Calculated properties

Ti3VSi2Ge2 in Pmmm, at 4 GPa by revPBE -> DOS within ~0.2 eV of EF 0.654 states/eV per atom
TaW in Cmmm, +2.4% biaxial strain in the (001) plane, other dimensions held by LAK -> DOS within ~0.2 eV of EF 0.755 states/eV per atom, mean Fermi velocity ⟨vF⟩ 5.913 10⁵ m/s, strain energy 30.55 meV per atom, mean biaxial stress (tension positive) 11.10 GPa
Ge2SiC in P3m1, at 4 GPa by DFT (r2SCAN) -> DOS within ~0.2 eV of EF 0.249 states/eV per atom
TaCo2Al in P4/mmm by DFT (PBE) -> DOS within ~0.2 eV of EF 0.740 states/eV per atom, mean Fermi velocity ⟨vF⟩ 3.573 10⁵ m/s, polycrystalline shear modulus in the Voigt-Reuss-Hill approximation 93.05 GPa, Young's modulus (Voigt–Reuss–Hill average) 241.7 GPa, elastic stiffness c11 309.8 GPa, elastic stiffness c12 142.5 GPa
Mo6PtAl in Pm-3, +1.5% uniaxial strain along [110] by DFT (PBEsol) -> DOS within ~0.2 eV of EF 0.529 states/eV per atom, strain energy 2.968 meV per atom, σ_uniaxial (tensile > 0) 4.391 GPa
Hg3Bi2 in P-3m1 by PW91 -> DOS within ~0.2 eV of EF 0.315 states/eV per atom
Ta2NbTe6 in Cm, +1.5% biaxial strain in the (100) plane by rev-vdW-DF2 -> DOS within ~0.2 eV of EF 0.389 states/eV per atom
Nb3Mo3Al2 in Pmm2, +1.6% uniaxial strain along [100], other dimensions held by DFT (r2SCAN) -> DOS within ~0.2 eV of EF 0.896 states/eV per atom, strain energy 3.790 meV per atom, σ_uniaxial (tensile > 0) 4.951 GPa
Heusler TaRu2Al in Fm-3m by DFT (PBEsol) -> DOS within ~0.2 eV of EF 0.036 states/eV per atom, polycrystalline shear modulus in the Voigt-Reuss-Hill approximation 141.9 GPa, Young's modulus (Voigt–Reuss–Hill average) 360.6 GPa, elastic stiffness c11 461.5 GPa, elastic stiffness c12 162.7 GPa, elastic stiffness c44 137.1 GPa
Sn2S2SeTe in P3m1, +1.5% biaxial strain in the (0001) plane by r2SCAN+D3(BJ) -> DOS within ~0.2 eV of EF 0.210 states/eV per atom
AlSb2BiTe5 in P3m1 by DFT (PBE) (remark: doubtful) -> DOS within ~0.2 eV of EF 0.138 states/eV per atom
Pt2GeSi in P21/m, +1.12% shear strain between [010] and [001] by DFT-LDA -> DOS within ~0.2 eV of EF 0.266 states/eV per atom
CdCuO2 in P3m1, +2.4% uniaxial strain along [0001] by DFT (PBEsol) (remark: doubtful) -> DOS within ~0.2 eV of EF 0.651 states/eV per atom, maximum local spin moment 0.452 μ_B
NbTa3Si4 in Pmm2 by DFT (PBE) -> DOS within ~0.2 eV of EF 0.373 states/eV per atom
Ti3Nb2N5 in R-3m by DFT (PBE) -> DOS within ~0.2 eV of EF 0.435 states/eV per atom
Zr2SSeTe2 in P3m1, +1% uniaxial strain along [1-100] by optB88-vdW (remark: doubtful) -> DOS within ~0.2 eV of EF 0.173 states/eV per atom